Calculated properties

Within HSE, Fe5(PO4)4 (P-1) is found to have a computed direct band gap of 0.90 eV.
Within HSE, tetragonal CuCd2GaTe4 (I-4, no. 82) is found to have a computed direct band gap of 1.26 eV, a theoretical density of 5.77 g/cm³ and a decomposition energy ΔEd (compound minus competing phases) of 12 meV atom⁻¹.
Within B3LYP, trigonal BaMgO2 (P3121, no. 152) is found to have a computed direct band gap of 5.18 eV, a computed energy gap including spin-orbit interaction of 5.08 eV, a theoretical density of 4.63 g/cm³ and a decomposition energy ΔEd (compound minus competing phases) of 21 meV atom⁻¹.
Within r²SCAN, tetragonal CuGa3As2Se2 (P-4m2, no. 115) is found to have a computed direct band gap of 0.30 eV.
Within HSE, rhombohedral BiScTe3 (R3m, no. 160) is found to have a computed direct band gap of 1.56 eV.
Within HSE, monoclinic lithium samarium molybdate (P2/c, no. 13) (remark: 4f levels left out) is found to have a computed direct band gap of 4.43 eV and a computed energy gap including spin-orbit interaction of 4.41 eV.
Within HSE, SrTa4O10 (P1) is found to have a computed direct band gap of 1.05 eV.
orthorhombic BaZn2O3 (Cmc21, no. 36) was studied in HSE, where its computed direct band gap equals 3.59 eV.
Within r²SCAN, tetragonal In2GeS (I-42d, no. 122) is found to have a computed direct band gap of 0.34 eV.
monoclinic In2GeS4 (C2/m, no. 12) was studied in r²SCAN, where its computed direct band gap equals 1.34 eV.
Within HSE, monoclinic LaSc3Te6 (C2, no. 5) is found to have a computed direct band gap of 1.54 eV, a computed energy gap including spin-orbit interaction of 0.71 eV, a theoretical density of 5.18 g/cm³ and a decomposition energy ΔEd (compound minus competing phases) of 85 meV atom⁻¹.
Within HSE, Sc4SeS5 (C2/m) is found to have a computed direct band gap of 0.99 eV.